Calculated properties

We ran r2SCAN meta-GGA on the 42 In atoms in amorphous multicomponent oxide with In, Ga and Zn cations in a mole ratio of 3:1:1 (defect-free, quenched sample 7) (remark: such values missed their lab check, which had only other elements; a learned potential made the glass) and found that its overall mean magnitude of the ¹¹⁵In NMR quadrupolar coupling C_Q is 214 MHz, its mean absolute value of C_Q (e²qQ/h) for ¹¹⁵In in the 16 InO5 polyhedra is 253 MHz and its mean absolute value of C_Q (e²qQ/h) for ¹¹⁵In in the 24 InO6 polyhedra is 187 MHz.

We ran HSE06 on r2SCAN geometries on the 48 In atoms in amorphous In-Zn oxide (In:Zn = 2:1) (defect-free, quenched sample 4) (remark: such values missed their lab check, which had only other elements; a learned potential made the glass) and found that its overall mean magnitude of the ¹¹⁵In NMR quadrupolar coupling C_Q is 213 MHz, its mean absolute value of C_Q (e²qQ/h) for ¹¹⁵In in the 25 InO5 polyhedra is 236 MHz and its mean absolute value of C_Q (e²qQ/h) for ¹¹⁵In in the 20 InO6 polyhedra is 184 MHz.

We ran r2SCAN meta-GGA on the 30 In atoms in amorphous multicomponent oxide with In, Ga and Zn cations in a mole ratio of 5:1:6 (defect-free, quenched sample 5) (remark: such values missed their lab check, which had only other elements; a learned potential made the glass) and found that its overall mean magnitude of the ¹¹⁵In NMR quadrupolar coupling C_Q is 195 MHz, its mean absolute value of C_Q (e²qQ/h) for ¹¹⁵In in the 19 InO5 polyhedra is 204 MHz and its mean absolute value of C_Q (e²qQ/h) for ¹¹⁵In in the 10 InO6 polyhedra is 179 MHz.